DFT results

compound; system; functional; remark; result
polar o-phase (Pca21) HfO2 (011) film with 8 layers of metal ions and vacuum on both sides; polar axis c, 1×2 cell, with 3 × (OH⁻ added on the positive face and H⁺ added on the negative face) per 74 Å² cell; LDA on r2SCAN+rVV10 geometries; "not checked against measurements; includes the effect of the field from its faces' net charge; it may have no barrier to the lower form; rough, as the bare film leaves this phase; only metastable"; energy change from the bare film (per pair of charges put on the faces, taking up H2O, negative if favorable) -1.276 eV
*CH3CCH2 → *CH2CCH2 + *H on RuAl(100) (Al-terminated); -; rev-vdW-DF2; not checked against measurements; reaction energy (each species adsorbed separately) 0.11 eV
clean W(110) single-crystal surface; ordered monolayer of the alkyne C12H5F17 (R-C≡CH → RCC* + ½ H2, R = 1H,1H,2H,2H-perfluorodecyl), 3.54 molecules per nm², 1 per cell; r2SCAN+rVV10 on rev-vdW-DF2 geometries; not checked against measurements; "reaction energy per molecule (from the uncoated surface and the gas, negative if favourable) -5.09 eV; work function of the uncoated surface 5.01 eV"
amorphous Al2O3 with 7.2 OH per nm²; "reaction [C2H5O]* + MoOCl4 → Cl* + [C2H5O]MoOCl3 at a full inhibitor layer of ethanol (bound by EtOH + OH* → C2H5O* + H2O; 5.4 per nm²), less one molecule per cell,, 1.11 nm² cell"; HSE06-D3(BJ)//r2SCAN+rVV10; "not checked against measurements; one patch of a glass that a learned potential made; the slab has a lower form"; reaction energy (from the separated reactants to the separated products) 0.36 eV